At the PBEsol+DMFT level, Zr3NiO (Cmcm) (+0.5% uniaxial strain along [100]) shows a largest lasting moment of a d shell in the paramagnet of 0.054 μB, a largest instantaneous moment of a d shell of 1.059 μB and a mass enhancement of the quasiparticles of 1.057.
According to rMS-RPBEl, intermetallic TaMoNiAl9 (R3) (at a pressure of 20 GPa) has a calculated band gap of 0.0 eV.